{"compound": "Al2 In1 O6 Sc1", "space_group": "R3, rhombohedral", "method": "PBEsol", "mean electron effective mass [electron masses]": 0.39}
{"compound": "O2 Pb1 Sn1", "space_group": "P4mm, tetragonal", "system": "free-standing 2D crystal, layer count 1", "method": "LDA", "mean electron effective mass [electron masses]": 0.48}
{"compound": "As2 Ba1 Ca2", "space_group": "Cmc21, orthorhombic", "method": "PBEsol", "mean electron effective mass [electron masses]": 0.34}
{"compound": "SnSi4C5", "space_group": "Cm", "method": "PBE", "mean electron effective mass [electron masses]": 0.30}
{"compound": "S2 Zr1", "system": "free-standing 2D crystal", "method": "GLLB-SC", "mean electron effective mass [electron masses]": 0.54}
{"compound": "Bi1 O10 P2 Sb1", "space_group": "P-1, triclinic", "method": "BLYP", "mean electron effective mass [electron masses]": 1.18}
{"compound": "K2BiSbF12", "space_group": "Cmmm", "method": "PBE", "mean electron effective mass [electron masses]": 2.37}
{"compound": "Cl2 Cu2 P2 W1", "space_group": "Fmm2, orthorhombic", "method": "r²SCAN+D3(BJ)", "mean electron effective mass [electron masses]": 1.19}
{"compound": "Ca2F3Cl", "space_group": "R3m", "method": "PBE", "mean electron effective mass [electron masses]": 0.56}
{"compound": "O8 Sc1 Ta1 Ti1 Zr1", "space_group": "I-4, tetragonal", "method": "PBE", "remark": "doubtful", "mean electron effective mass [electron masses]": 1.40}
{"compound": "Cd1 F4 Sr1", "space_group": "P4/mmm, tetragonal", "method": "LDA (VWN)", "mean electron effective mass [electron masses]": 0.48}
{"compound": "Al1 In1 O3", "space_group": "Cm, monoclinic", "method": "PBEsol", "mean electron effective mass [electron masses]": 0.26}
{"compound": "Ge1 O8 Si1 Sn2", "space_group": "C2, monoclinic", "method": "mBJ", "mean electron effective mass [electron masses]": 0.65}
{"compound": "O6 Pb2 Si1 Sn1", "space_group": "R-3, rhombohedral", "method": "PBEsol", "mean electron effective mass [electron masses]": 0.34}
{"compound": "BiBr3", "space_group": "P-31m", "system": "sheet, 2 layers", "method": "vdW-DF-cx", "mean electron effective mass [electron masses]": 0.47}
{"compound": "Mg3 S1 Te2", "space_group": "C2/m, monoclinic", "method": "LAK", "remark": "doubtful", "mean electron effective mass [electron masses]": 0.27}
{"compound": "HfZrSe4", "space_group": "P2/c", "system": "sheet, 1 layer", "method": "rev-vdW-DF2", "remark": "doubtful", "mean electron effective mass [electron masses]": 0.34}
{"compound": "Al1 As1 Ga1 Sb1", "space_group": "P3m1, trigonal", "method": "PBE", "mean electron effective mass [electron masses]": 0.15}
{"compound": "CaInAlO4", "space_group": "R3m", "method": "PBE", "mean electron effective mass [electron masses]": 0.33}
{"compound": "Al2 As3 Ga1 In3 P3", "space_group": "Cm, monoclinic", "method": "PBEsol", "mean electron effective mass [electron masses]": 0.07}
{"compound": "LiGaS2", "space_group": "I-42d", "method": "MS2", "mean electron effective mass [electron masses]": 0.38}
{"compound": "Hf2SSe3", "space_group": "P-3m1", "method": "r²SCAN+D3(BJ)", "mean electron effective mass [electron masses]": 0.48}
{"compound": "Hf2 S6 Ti1", "space_group": "C2/m, monoclinic", "system": "free-standing 2D crystal, 2-layer slab", "method": "PBE+D3(BJ)", "remark": "doubtful", "mean electron effective mass [electron masses]": 0.52}
{"compound": "Ge1 O8 Si2 Sn1", "space_group": "P3, trigonal", "method": "LAK", "mean electron effective mass [electron masses]": 0.56}